* full-Heusler Fe2TiSi: mTASK calculated difference between the minimum direct gap and the fundamental gap in mTASK 0.05 eV